First-principles data

crystal & functional & remark & electron barrier height [eV] & hole barrier height [eV] \\
\hline
CuZn(110)–single-layer ZrS$_{3}$ interface & r2SCAN+rVV10 with HSE06 band edges & this method failed a lab check: a barrier's change between two contacts, against spectra & 0.0361 & 1.99 \\
CoSi$_{2}$ contact on AlAs(001) & r2SCAN with HSE06 band edges & this method failed a lab check: a barrier's change between two contacts on one III–V crystal; this method failed a lab check: a barrier's change between two nitrides or other such compounds on Si or Ge & 0.931 & 1.06 \\
film of hexagonal Mg (0001) on orthorhombic Ag2BaSnSe4 (010) & r2SCAN+rVV10 with HSE06 band edges & this method failed a lab check: a barrier's change between two metals on one substrate & 0.609 & 0.263 \\
GaSe(0001) (P6$_{3}$/mmc) with a Ta$_{2}$AlC(0001) (P6$_{3}$/mmc) overlayer & r2SCAN+rVV10 with HSE06 band edges & this method failed a lab check: a barrier's change between two metals on one substrate & 1.39 & 0.407 \\